compound & symmetry & system & theory & result \\
\hline
2H-AlN & - & defect pair of Al-site Ga and a N self-interstitial, charge +1, spin 1, about Cs symmetry, nucleus: N with 3 Al at 1.87 to 1.91 Å and 1 Ga at 1.89 Å, 2.85 Å from the atom with the most spin, mean of 2 alike & DD-PBE0 on HSE06 geometries & a_iso(¹⁴N) 2.93 MHz; ¹⁴N anisotropic hyperfine constant b (A∥ = a + 2b) 0.94 MHz; ¹⁴N quadrupole coupling constant e²qQ/h 1.19 MHz; atomic spin population (Voronoi partitioning) 0.032 electrons \\
h-BN & P63/mmc & B on N's site next to Mg on B's site, at the measured lattice, charge 0, spin 1/2, about C1 symmetry, nucleus: N with 3 B at 1.41 to 1.46 Å, 2.67 Å from the atom with the most spin & DD-PBE0 on HSE06 geometries & a_iso(¹⁴N) 0.90 MHz; ¹⁴N anisotropic hyperfine constant b (A∥ = a + 2b) 1.62 MHz; ¹⁴N quadrupole coupling constant e²qQ/h 0.52 MHz; atomic spin population (Voronoi partitioning) 0.029 electrons \\
wurtzite GaN & P63mc & Pd on Ga's site, charge +1, spin 1, about C3v symmetry, nucleus: N with 3 Ga at 1.94 to 1.98 Å and 1 Pd at 2.06 Å, 2.06 Å from the atom with the most spin, mean of 3 alike & HSE06 & a_iso(¹⁴N) 14.2 MHz; ¹⁴N anisotropic hyperfine constant b (A∥ = a + 2b) 7.17 MHz; ¹⁴N quadrupole coupling constant e²qQ/h 1.95 MHz; asymmetry parameter η 0.16; atomic spin population (Voronoi partitioning) 0.337 electrons; site-projected net spin of s character (PAW sphere) 0.014 electrons \\
sinoite (Si2N2O) & - & Si-site Mn, charge +1, spin 1, about C1 symmetry, nucleus: N with 1 Mn at 1.75 Å and 2 Si at 1.75 to 1.77 Å, 1.75 Å from the atom with the most spin & DD-PBE0 on HSE06 geometries & a_iso(¹⁴N) -6.28 MHz; ¹⁴N anisotropic hyperfine constant b (A∥ = a + 2b) -1.69 MHz; ¹⁴N quadrupole coupling constant e²qQ/h 1.78 MHz; atomic spin population (Voronoi partitioning) -0.042 electrons \\